Simulation summary

Within r2SCAN on HSE06 geometries, Sn on Hf's site next to Sn on Hf's site in monoclinic HfO2 (P21/c) (charge -1, spin 1/2, about C1 symmetry, nucleus: O with 2 Hf at 2.01 to 2.10 Å and 1 Sn at 2.06 Å, 2.06 Å from the atom with the most spin) (remark: this charge is never the stable one) is found to have a quadrupole coupling eQVzz/h of ¹⁷O of -1.99 MHz and a net spin on the atom (in its Voronoi cell) of 0.058 electrons.
A Va_Al-N_O pair in theta-Al2O3 (charge -1, spin 1/2, on the Al site with 4 O at a mean 1.77 Å and the O site with 3 Al at a mean 1.79 Å, about C1 symmetry, nucleus: O with 4 Al at 1.90 to 1.95 Å, 2.59 Å from the atom with the most spin) was studied in r2SCAN on HSE06 geometries (remark: this charge is never the stable one), where its quadrupole coupling eQVzz/h of ¹⁷O equals 2.64 MHz and its net spin on the atom (in its Voronoi cell) equals 0.022 electrons.